Simulation summary

| Crystal | Functional | Remark | Adsorption energy from the free atom (negative if bound) [eV] |
|---|---|---|---|
| isolated platinum adatom on the (111) surface of copper subjected to 3% tensile biaxial strain | DFT (PBEsol) | the same calculation in r2SCAN+rVV10 missed its lab check on metal adatoms | -4.965 |
| isolated Cr adatom on Al(110) | RPBE | the same calculation in r2SCAN+rVV10 missed its lab check on metal adatoms; the adatom is metastable, as it's lower once it enters or rearranges the surface | -2.658 |
| a single Ti adatom on θ-TaN(0001), with a full layer of NH in the places of the next N | RPBE | the same calculation in r2SCAN+rVV10 missed its lab check on metal adatoms; it has partly or wholly broken a bond of the surface; an idealized termination | -6.157 |
| isolated F adatom on Nb(110) | r2SCAN+rVV10 | not checked against measurements | -5.905 |
| a single S adatom on monolayer 1T-PtS2 | HSE06+D3(BJ)//r2SCAN+rVV10 | not checked against measurements | -2.351 |
| isolated Co adatom on strained Mo(110) (in-plane ε_xx = ε_yy = −3%) | r2SCAN+rVV10 | this method missed its lab check on metal adatoms; functionals disagree on its spin | -4.200 |
| a single Ti adatom on V(110) | r2SCAN+rVV10 | this method missed its lab check on metal adatoms; the slab's magnetism may be an artefact | -4.465 |
| one Ga atom adsorbed on the (0001) face of Ru whose fcc hollows are saturated with H | RPBE | the same calculation in r2SCAN+rVV10 missed its lab check on metal adatoms | -2.027 |
| a single F adatom on monolayer 1T-HfS2 | rev-vdW-DF2 | not checked against measurements | -2.930 |
| isolated Fe adatom on Rh(100) | RPBE | the same calculation in r2SCAN+rVV10 missed its lab check on metal adatoms | -4.118 |
| a single Pt adatom on Si(111), with one Cl on each top Si atom | DFT (PBEsol) | the same calculation in r2SCAN+rVV10 missed its lab check on metal adatoms; the adatom is metastable, as it's lower once it enters or rearranges the surface; it lies within the top layers, so is no ordinary adatom | -5.495 |
| a single Rh adatom on monolayer MoTe2 | rev-vdW-DF2 | the same calculation in r2SCAN+rVV10 missed its lab check on metal adatoms | -3.372 |
| isolated Pt adatom on strained Ta(110) (in-plane ε_xx = ε_yy = −1.5%) | RPBE | the same calculation in r2SCAN+rVV10 missed its lab check on metal adatoms | -6.537 |
| single Au adatom on uncoated MgO(100) | r2SCAN+rVV10 | this method missed its lab check on metal adatoms | -1.343 |
| Ge single adatom on wurtzite-structure ZnO (10-10), no adsorbates | HSE06+D3(BJ)//r2SCAN+rVV10 | not checked against measurements; the adatom is metastable, as it's lower once it enters or rearranges the surface | -2.630 |
| single W adatom on monolayer h-BN under 3% of biaxial tension | DFT (PBEsol) | the same calculation in r2SCAN+rVV10 missed its lab check on metal adatoms; functionals disagree on its spin | -0.430 |
| adsorbed Zr monomer on TiN(111) precovered with one monolayer of O in the positions of the next N atoms | rev-vdW-DF2 | the same calculation in r2SCAN+rVV10 missed its lab check on metal adatoms; an idealized termination | -6.755 |
| a single Cu adatom on Pt(111) with a quarter monolayer of N | r2SCAN+rVV10 | this method missed its lab check on metal adatoms; the program warned about an electronic state; the added element's arrangement is assumed | -3.356 |
| a single Mn adatom on monolayer WSe2 under 3% of biaxial tension | DFT (PBEsol) | the same calculation in r2SCAN+rVV10 missed its lab check on metal adatoms; a closer site of lower spin may have been missed | -0.880 |
| isolated Re adatom on Au(100) | RPBE | the same calculation in r2SCAN+rVV10 missed its lab check on metal adatoms; the adatom is metastable, as it's lower once it enters or rearranges the surface | -3.036 |
| Au (isolated adatom) on ZrO2 (monoclinic, bare (-111) face) | HSE06+D3(BJ)//r2SCAN+rVV10 | the same calculation in r2SCAN+rVV10 missed its lab check on metal adatoms | -1.143 |